Computed values

Calculations on romarchite (SnO) (ion: O, by: vacancy, directions: 1) with a learned potential (on structures that it relaxed and DFT didn't) yield an O vacancy migration barrier along the lowest-energy path (machine-learning potential) of 0.32 eV.
With a learned potential (on structures that it relaxed and DFT didn't), we obtain for Li3SbO4 [I-43m] (ion: O, by: vacancy, directions: 1) an O vacancy migration barrier along the lowest-energy path (machine-learning potential) of 2.08 eV.
With a learned potential (on structures that it relaxed and DFT didn't), we obtain for PbNi3O4 [P4/nmm] (ion: O, by: vacancy, directions: 1) an O vacancy migration barrier along the lowest-energy path (machine-learning potential) of 0.30 eV.
With a learned potential (on structures that it relaxed and DFT didn't), we obtain for zinc beryllium oxide (ZnBe3O4) [I-42m] (ion: O, by: vacancy, directions: 1) an O vacancy migration barrier along the lowest-energy path (machine-learning potential) of 1.15 eV.
Calculations on barium lanthanum oxide (BaLa2O4) [R-3m] (ion: O, by: vacancy, directions: 1) with a learned potential (on structures that it relaxed and DFT didn't) yield an O vacancy migration barrier along the lowest-energy path (machine-learning potential) of 0.79 eV.